Simulation summary

According to HSE06, the V_{Si}-Al_{Si} complex in Si (charge 0, spin 1/2, about C2h symmetry, nucleus: Si with 3 Si at 2.35 to 2.40 Å and 1 Al at 2.78 Å, 3.69 Å from the atom with the most spin, mean of 4 alike) (remark: sensitive to the k-mesh; rough, as it's sensitive to the k-mesh; the isotropic part lacks core polarization) has a principal ²⁹Si hyperfine value (smallest in size) of -38.0 MHz, a principal ²⁹Si hyperfine value (middle in size) of -38.8 MHz and a principal ²⁹Si hyperfine value (largest in size) of -58.1 MHz.